Computed values

InF (indium(I) fluoride) (space group Aem2) was studied in HSE, where its calculated energy gap equals 1.59 eV. LaAgMo$_{2}$O$_{8}$ (silver lanthanum double molybdate) (space group P$\bar{3}$m1) was studied in HSE, where its calculated energy gap equals 4.75 eV. Within HSE, C6H8O4Zn (space group P-1) is found to have a calculated energy gap of 6.92 eV. RbTl$_{2}$TaCl$_{8}$ (space group P2/m) was studied in HSE, where its calculated energy gap equals 2.28 eV. Within r²SCAN, Ba$_{2}$MnPd$_{3}$As$_{4}$ (space group P$\bar{4}$m2) is found to have a calculated energy gap of 0.00 eV. Within r²SCAN, Sc$_{8}$Zn (space group I4/mmm) is found to have a calculated energy gap of 0.00 eV. K$_{4}$IrO$_{6}$ (space group R$\bar{3}$c) was studied in HSE, where its calculated energy gap equals 1.37 eV. Within r²SCAN, Zr$_{4}$Co$_{4}$Si$_{7}$ (space group I4/mmm) is found to have a calculated energy gap of 0.00 eV. CoTiV$_{4}$O$_{12}$ (space group C2) was studied in HSE, where its calculated energy gap equals 2.47 eV. InPO$_{4}$ (indium orthophosphate) (space group Pnma) was studied in GW (G0W0 from r²SCAN), where its calculated energy gap equals 6.02 eV. In the lab, InPO4 (orthorhombic, Cmcm) shows a band gap of 4.5 eV. CsNa$_{3}$I$_{4}$ (space group Cmmm) was studied in HSE, where its calculated energy gap equals 4.33 eV. Within HSE, KCaAsCl$_{6}$ (space group P312) is found to have a calculated energy gap of 4.48 eV.